Calculated properties

[a mean-field microkinetic model on RPBE//rev-vdW-DF2 (worse than guessing on published processes)] thermal ALD of HfN on Hf/N-terminated HfN(100) from Hf(N(CH3)2)3Cp, then (CH3)3CNH2, doses: 10 Pa for 2 s then 100 Pa for 10 s, with 5 s purges (remark: this model missed its lab check; the model lacks some of a nitride's states, so a lack of growth may be false; growth from the precursor alone may be false; the model has no sink for the precursor's carbon, so any that stays limits growth; no growth of HfN; that may be false, as this functional puts deposition too far uphill): net per-cycle Hf growth at 100 °C = 0.00 atoms/nm², net per-cycle N growth at 100 °C = 0.00 atoms/nm², net per-cycle Hf growth at 200 °C = 0.00 atoms/nm², net per-cycle N growth at 200 °C = 0.00 atoms/nm², net per-cycle Hf growth at 300 °C = 0.00 atoms/nm², net per-cycle N growth at 300 °C = 0.00 atoms/nm²
[a mean-field microkinetic model on rev-vdW-DF2 (worse than guessing on published processes)] thermal ALD of HfSi on Si-terminated HfSi(210) (axes b < c < a) from Hf(CH3)2Cp2, then SiH4, doses: 10 Pa for 2 s then 100 Pa for 10 s, with 5 s purges (remark: this model missed its lab check; the model has no sink for the precursor's carbon, so any that stays limits growth; no growth of HfSi, with solid SiC favoured; that may be false, as this functional puts deposition too far uphill): net per-cycle Hf growth at 400 °C = 0.00 atoms/nm², net per-cycle Si growth at 400 °C = 0.00 atoms/nm²